First-principles data

formula	symmetry	system	theory	remark	CBM effective mass [m_e]
Rb2InGaAs2H2	P3m1	1/1 SL	r2SCAN	-	0.09
YSeS	Pmmn	2/2 SL	r²SCAN-L	doubtful	0.36
ordered Sc0.5In0.5N	P-4m2	1/1 SL	TPSS	-	0.25
Cs3RbSn4Sb4	Cm	-	r²SCAN-L	-	0.16
YLuH2ClI3	P3m1	2/2 SL	r²SCAN+rVV10	-	1.26
Sr2CaMgPb2	P21/c	2 + 2 superlattice	r2SCAN	doubtful: the gap is so narrow that the bands may be inverted	0.23
In2BrCl	P4/mmm	1 + 1 superlattice	TASK	-	0.36
KBaSb	P63/mmc	-	TPSS	-	0.30